When vanadium (V, which isn't a vacancy) on Y's site in cubic Y2O3 (Ia-3) (charge +2, on the Y site with 6 O at 2.25 to 2.33 Å, atom: Y with 6 O at 2.21 to 2.54 Å, 4.0 Å from the defect) is calculated with r2SCAN ΔSCF (remark: such values missed their lab check, which had only other elements), the ΔE_B(Y 3d) relative to the same site in the perfect lattice is 0.72 eV, the Y 3d XPS chemical shift vs. the mean of all yttrium sites in the defect-free crystal is 0.70 eV, the Y 3d initial-state CLS vs. the equivalent site in defect-free bulk is 0.76 eV and the screening contribution to the Y 3d binding-energy shift with respect to the corresponding site in the pristine crystal is -0.04 eV.

We ran PBEsol ΔSCF on r2SCAN geometries on Si_Al-Y_Al in α-aluminum(III) oxide (charge +1, atom: Y with 9 O at 2.05 to 2.99 Å, part of the defect) (remark: such values missed their lab check, which had only other elements) and found that its Y 3d binding energy minus that of yttrium substituting for aluminum in charge state 0 is 0.49 eV.